Q: What does HSE06 on r2SCAN geometries give for an In atom (with a share of the trapped electrons; neighbours O at 2.12, 2.14, 2.39 and 2.43 Å; nearest metal Ga at 2.64 Å; 1.92 Å from the defect) at an O vacancy (charge 0; the missing O was bonded to 1 In, 1 Ga and 2 Zn; nearest metals Ga at 1.5 Å, In at 1.9 Å, Zn at 2.4 Å, Zn at 2.5 Å and Zn at 3.6 Å) in amorphous InGaZnO4 with a low mass density of 5.24 g cm⁻³ (remark: such values missed their lab check, which had only other elements; a learned potential made the glass)?
A: The quadrupole coupling C_Q of ¹¹⁵In is -388 MHz and the field-gradient asymmetry η is 0.53.

Q: What does LAK on r2SCAN geometries give for an In atom (with a share of the trapped electrons; neighbours O at 2.15, 2.19, 2.41, 2.41 and 2.47 Å; nearest metal In at 2.86 Å; 1.87 Å from the defect) at an O vacancy (charge 0; the missing O was bonded to 3 In and 1 Ga; nearest metals In at 1.5 Å, In at 1.9 Å, Ga at 2.4 Å, In at 2.8 Å and Zn at 3.2 Å) in amorphous indium gallium zinc oxide with an atomic ratio of In:Ga:Zn = 2:1:1 (remark: such values missed their lab check, which had only other elements; a learned potential made the glass; includes a lasting rearrangement of the glass)?
A: The quadrupole coupling C_Q of ¹¹⁵In is -358 MHz and the field-gradient asymmetry η is 0.41.

Q: What does r2SCAN with semicore states give for an In atom (bonded to 6 O at 2.08 to 2.29 Å) in amorphous In-Ga-Zn oxide (In:Ga:Zn = 5:1:6) (defect-free, quenched sample 3) (remark: such values missed their lab check, which had only other elements; a learned potential made the glass; the sign means little, as η is near 1)?
A: The quadrupole coupling C_Q of ¹¹⁵In is -199 MHz.

Task: estimate the HSE06 on r2SCAN geometries result for an In atom (bonded to 5 O; 3.51 Å from the defect) at interstitial H (charge -1; as H on metal; nearest metals In at 1.8 Å, In at 2.2 Å, In at 2.8 Å, In at 3.4 Å and In at 3.5 Å) in In2O3 (amorphous) (remark: such values missed their lab check, which had only other elements; a learned potential made the glass; usually not the lowest form at this charge; the sign means little, as η is near 1).
Answer: quadrupole coupling C_Q of ¹¹⁵In 321 MHz

Q: What does LAK on r2SCAN geometries give for an In atom (bonded to 5 O and 1 H; to 5 O without the defect; 2.29 Å from the defect) at an O vacancy holding one H (charge +1; as H on metal; the missing O was bonded to 4 In; nearest metals In at 2.0 Å, In at 2.3 Å, In at 2.4 Å, In at 2.4 Å and In at 3.4 Å) in amorphous indium gallium zinc oxide with an atomic ratio of In:Ga:Zn = 3:1:2 (remark: such values missed their lab check, which had only other elements; a learned potential made the glass; the structure isn't a minimum in HSE06; includes a lasting rearrangement of the glass)?
A: The quadrupole coupling C_Q of ¹¹⁵In is -168 MHz.

Q: What does r²SCAN give for an In atom (bonded to 6 O at 2.05 to 2.56 Å) in amorphous indium gallium zinc oxide with an atomic ratio of In:Ga:Zn = 5:1:3 (sample 2, generated by quenching, no defect introduced) (remark: such values missed their lab check, which had only other elements; a learned potential made the glass)?
A: The quadrupole coupling C_Q of ¹¹⁵In is -195 MHz and the field-gradient asymmetry η is 0.41.

Q: What does r²SCAN give for an In atom (bonded to 6 O; 3.87 Å from the defect) at an O vacancy (charge +2; the missing O was bonded to 2 In and 1 Ga; nearest metals Ga at 2.5 Å, In at 2.5 Å, In at 2.6 Å, Ga at 2.7 Å and In at 3.4 Å) in a-InGaO (In:Ga = 1:1) (remark: such values missed their lab check, which had only other elements; a learned potential made the glass)?
A: The quadrupole coupling C_Q of ¹¹⁵In is 94 MHz and the field-gradient asymmetry η is 0.55.

Task: estimate the r²SCAN result for an In atom (bonded to 6 O; 3.96 Å from the defect) at an O vacancy holding one H (charge +1; as H on metal; the missing O was bonded to 1 In and 2 Ga; nearest metals Ga at 1.7 Å, Ga at 1.9 Å, In at 2.2 Å, Ga at 3.4 Å and In at 3.4 Å) in amorphous indium gallium zinc oxide with an atomic ratio of In:Ga:Zn = 1:4:1 (remark: such values missed their lab check, which had only other elements; a learned potential made the glass).
Answer: quadrupole coupling C_Q of ¹¹⁵In -129 MHz and field-gradient asymmetry η 0.39